Computed values

1. diamond cubic Si [Fd-3m], Pt on Si's site, charge +1, spin 1/2, about C3v symmetry: r2SCAN on HSE06 geometries total spin-up minus spin-down population of the Pt atoms 0.19 electrons, total spin-up minus spin-down population of the Si atoms 0.81 electrons